Calculated properties

A surface Co atom (bonded to 9 Co, and to Cl of the adsorbate; 0.1 Å above the adsorbate-free surface's top heavy atom; one of 6 alike) beside intact adsorbed MoCl5 on Co(0001) (clean surface) (surface coverage 1.19 nm⁻²) was studied in PBEsol ΔSCF on r2SCAN+rVV10 geometries (remark: its lab check passed, but had no case like this; its calibration, in a metal, may not carry over; at best metastable, as a reacted form is lower; about the mean of a spin-split line), where its Co 2p3/2 core-electron binding energy (CEBE) from EF on a scale anchored to one measured line equals 778.11 eV. Within r2SCAN ΔSCF on r2SCAN+rVV10 geometries, a surface Co atom (bonded to 7 Si, and to Si of the adsorbate; 0.5 Å below the adsorbate-free surface's top heavy atom) beside reacted SiH2(NEt2)2 (split into C8H21N2Si (on Co and Si) and H (on Co)) on CoSi2(111) (bare, Si-Co-Si termination) (surface coverage 0.91 nm⁻²) (remark: its lab check passed, but had no case like this; its calibration, in a metal, may not carry over; other products may be lower) is found to have a Co 2p3/2 core-electron binding energy (CEBE) from EF on a scale anchored to one measured line of 778.87 eV.